At the r2SCAN level, Zn₃Pd₂La₂ (C2/m) shows a bulk resistivity times mean free path along the axis where the product is largest of 31.5 ×10⁻¹⁶ Ω m².